Simulation summary

Q: What does AM05 give for the (100) Hf6CN5 surface in #12 (thickness t = 13.5 Å)?
A: The density of states within about 0.2 eV of the Fermi level is 0.245 states/eV per atom.